DFT results

When Se substituting for O (site 3 of 4) in Y5Ge2O12 (C2/m) (1 in 24) is calculated with DFT (PBEsol), the energy of substitution is 2.39 eV. We ran hybrid DFT (HSE06) on the point defect Ga<sub>Hg</sub> in BaHg<sub>2</sub> (Imma, no. 74) (on 1 of 16 sublattice sites) and found that its energy of substitution is 0.20 eV. We ran DFT (PBEsol) on the point defect Pt<sub>Ni</sub> in Co<sub>3</sub>Ni (P6<sub>3</sub>/mmc, no. 194) (on 1 of 6 sublattice sites) and found that its energy of substitution is -0.04 eV. When the point defect La<sub>Ti</sub> in C15 Co<sub>2</sub>Ti (on 1 of 8 sublattice sites) is calculated with AM05 (remark: doubtful: it includes the strain energy of another functional's geometry), the energy of substitution is 1.88 eV. When As substituting for Te (site 4 of 4) in a sheet of ZrTiSe2Te2 (1 in 12) is calculated with hybrid DFT (HSE06) (remark: doubtful: it includes the strain energy of another functional's geometry), the energy of substitution is 0.96 eV. We ran DFT (r2SCAN) on the point defect Rh<sub>Sn</sub> in stannite CZTSe (on 1 of 4 sublattice sites) and found that its energy of substitution is 1.38 eV. When the point defect Au<sub>Ag</sub> in AgW<sub>4</sub> (I4/m, no. 87) (on 1 of 5 sublattice sites) is calculated with SCAN (remark: doubtful: it includes the strain energy of another functional's geometry), the energy of substitution is -0.98 eV. We ran DFT (PBEsol) on Ce substituting for La in CaLa2Cu3 (P4/mmm) (1 in 8) and found that its energy of substitution is 0.20 eV. When the point defect Mg<sub>Ag</sub> in Ag<sub>2</sub>SSe<sub>2</sub>Sn (Cm, no. 8) (on 1 of 12 sublattice sites) is calculated with r2SCAN+SOC (remark: doubtful: it includes the strain energy of another functional's geometry), the energy of substitution is -1.87 eV. We ran DFT (r2SCAN) on the point defect Hf<sub>Ta</sub> (next to 8 Nb) in Nb<sub>5</sub>Ta<sub>4</sub> (P-3m1, no. 164) (on 1 of 16 sublattice sites) and found that its energy of substitution is 0.33 eV. We ran hybrid DFT (HSE06) on the point defect C<sub>N</sub> in MgN<sub>2</sub>Ta (I4<sub>1</sub>/amd, no. 141) (on 1 of 16 sublattice sites) and found that its energy of substitution is 1.97 eV. When the point defect Cd<sub>Ti</sub> in MnSe<sub>4</sub>TiV (P1, no. 1) (on 1 of 4 sublattice sites) is calculated with r2SCAN+rVV10 (remark: doubtful: it includes the strain energy of another functional's geometry), the energy of substitution is 3.05 eV. When Ta substituting for Fe in FeSi (Pm-3m) (1 in 16) is calculated with r2SCAN+rVV10, the energy of substitution is 3.12 eV. When the point defect Sr<sub>Ba</sub> in tetragonal perovskite barium titanate (on 1 of 8 sublattice sites) is calculated with PET-OMAD-S (machine-learned potential), the energy of substitution is -0.22 eV. We ran r2SCAN+rVV10 on the point defect Ga<sub>Be</sub> (next to 10 Be, 1 Ni and 3 Zn) in Be<sub>6</sub>NiZn (R-3m, no. 166) (on 1 of 24 sublattice sites) (remark: doubtful) and found that its energy of substitution is 0.83 eV. We ran r2SCAN+D3(BJ)-ATM on the point defect C<sub>N</sub> (5-fold site) in Ge<sub>2</sub>Li<sub>4</sub>N<sub>6</sub>Sr<sub>3</sub> (C2/m, no. 12) (on 1 of 18 sublattice sites) and found that its energy of substitution is 3.05 eV. We ran DFT (LDA) on an O substitutional on N (O_N) in U₂N₂Te (I4/mmm) (substitution level 1/10) (remark: doubtful: it includes the strain energy of another functional's geometry) and found that its energy of substitution is -2.28 eV. When the point defect N<sub>O</sub> in GeOSc (P4/nmm, no. 129) (on 1 of 8 sublattice sites) is calculated with DFT (PBEsol) (remark: doubtful), the energy of substitution is 3.61 eV. We ran MACE-MPA-0 (machine-learned potential) on the point defect Hf<sub>Ti</sub> (next to 4 Ir, 4 Rh and 4 Ti) in IrRh<sub>2</sub>Ti<sub>3</sub> (P4/mmm, no. 123) (on 1 of 12 sublattice sites) and found that its energy of substitution is -0.05 eV. We ran hybrid DFT (HSE06) on the point defect Rh<sub>Cu</sub> (site 1 of 2) in kesterite copper zinc germanium sulfide (I-4, no. 82) (on 1 of 10 sublattice sites) and found that its energy of substitution is 1.35 eV. We ran SevenNet-l3i5+D3(BJ) (machine-learned potential) on the point defect Br<sub>Cl</sub> in CaClO<sub>2</sub>Y (C2/m, no. 12) (on 1 of 6 sublattice sites) and found that its energy of substitution is 0.32 eV. We ran DFT (PBEsol) on In substituting for Mg (site 2 of 2) in Mg3Zn4O7 (Imm2) (1 in 6) and found that its energy of substitution is 3.23 eV. When the point defect Ga<sub>Zn</sub> in CFeLa<sub>2</sub>Zn (P4/mmm, no. 123) (on 1 of 6 sublattice sites) is calculated with hybrid DFT (HSE06) (remark: doubtful: it includes the strain energy of another functional's geometry), the energy of substitution is -5.98 eV. We ran hybrid DFT (HSE06) on the point defect Sb<sub>S</sub> (4-fold site) in MgS<sub>4</sub>Ta<sub>2</sub> (Imm2, no. 44) (on 1 of 20 sublattice sites) and found that its energy of substitution is 3.28 eV.